Crystal  Symmetry  Case  Method  Remark  Result
m-ZrO$_{2}$  -  tantalum-for-zirconium substitution next to a zirconium vacancy  HSE06  the host may rearrange around Ta_Zr–v_Zr(+1); the host may rearrange around v_Zr(0); v_Zr can rearrange into a lower defect  E$_{bind}$ for Fermi level at the host's own trapped hole's level (energy cost of separating the pair) 0.22 eV
diamond-cubic Ge  -  substitutional arsenic atom next to a substitutional nitrogen atom  HSE06  -  E$_{bind}$ for $\mathrm{As_{Ge}}^{•}$ + $\mathrm{N_{Ge}}$′ -> ($\mathrm{As_{Ge}}$–$\mathrm{N_{Ge}}$)$^{×}$ (energy cost of separating the pair) 1.17 eV
hexagonal GaN  -  phosphorus-for-nitrogen substitution next to a silicon-for-gallium substitution  HSE06  -  E$_{bind}$ for $\mathrm{P_{N}}^{×}$ + $\mathrm{Si_{Ga}}^{•}$ -> ($\mathrm{P_{N}}$–$\mathrm{Si_{Ga}}$)$^{•}$ (energy cost of separating the pair) -0.04 eV
anatase TiO$_{2}$  -  nitrogen-for-oxygen substitution next to an yttrium-for-titanium substitution  HSE06  N_O–Y_Ti(+4) has rearranged away from the named sites; N_O–Y_Ti(+4) may not be converged; the host may rearrange around N_O–Y_Ti(+4)  E$_{bind}$ for $\mathrm{N_{O}}^{•••••}$ + $\mathrm{Y_{Ti}}$′ -> ($\mathrm{N_{O}}$–$\mathrm{Y_{Ti}}$)$^{••••}$ (energy cost of separating the pair) 0.36 eV
corundum (Al$_{2}$O$_{3}$)  -  calcium-for-aluminum substitution next to an aluminum vacancy  PBE0  Ca_Al–v_Al(-4) may not be converged; Ca_Al–v_Al can rearrange into a lower defect; v_Al can rearrange into a lower defect  E$_{bind}$ for $\mathrm{Ca_{Al}}$′ + $\mathrm{V_{Al}}$′′′ -> ($\mathrm{Ca_{Al}}$–$\mathrm{V_{Al}}$)′′′′ (energy cost of separating the pair) -0.79 eV
wurtzite AlN  P63mc  Ga on Al's site next to Sc on Al's site  HSE06  -  E$_{bind}$ for $\mathrm{Ga_{Al}}^{×}$ + $\mathrm{Sc_{Al}}^{×}$ -> ($\mathrm{Ga_{Al}}$–$\mathrm{Sc_{Al}}$)$^{×}$ (energy cost of separating the pair) -0.01 eV
zircon-type HfSiO$_{4}$  -  oxygen–silicon divacancy  HSE06  v_O–v_Si can rearrange into a lower defect; v_Si(-4) may not be converged; v_Si can rearrange into a lower defect  E$_{bind}$ for $\mathrm{V_{O}}^{••}$ + $\mathrm{V_{Si}}$′′′′ -> ($\mathrm{V_{O}}$–$\mathrm{V_{Si}}$)′′ (energy cost of separating the pair) 5.89 eV; E$_{bind}$ for $\mathrm{V_{O}}^{•}$ + $\mathrm{V_{Si}}$′′′′ -> ($\mathrm{V_{O}}$–$\mathrm{V_{Si}}$)′′′ (energy cost of separating the pair) 3.40 eV
α-quartz SiO2  P3221  As on Si's site next to B on Si's site  PBE0  the host may rearrange around As_Si–B_Si(-2)  E$_{bind}$ for $\mathrm{As_{Si}}$′ + $\mathrm{B_{Si}}$′ -> ($\mathrm{As_{Si}}$–$\mathrm{B_{Si}}$)′′ (energy cost of separating the pair) -0.50 eV